Simulation summary

HISS gives a Hf-on-Fe substitution in L12-ordered Fe3Pt (site fraction 1/24) (remark: doubtful: the cells may differ in a second way, such as a distortion that only some of them made, so their differences needn't come from the stated change) a density of states N(E) averaged over approximately E_F ± 0.4 eV of 0.304 states/eV per atom, a spin polarization near the Fermi level of -36.36 %, a total magnetization of the cell of 73.35 μB and a maximum local spin moment of 3.467 μB.
PBEsol gives Br6PdTl2 in Fm-3m a bulk elastic modulus of 22 GPa.
HSE06 predicts that the Ge6HfNi6 (10-11) surface in P6/mmm (3.8 Å thick film) (remark: doubtful: it includes the strain energy of another functional's geometry) has a surface energy σ of 1.48 J m⁻².
r2SCAN gives the As2SSc6 (1 1 0) surface in C2/m (10.6 Å thick film) a density of states N(E) averaged over approximately E_F ± 0.2 eV of 1.178 states/eV per atom.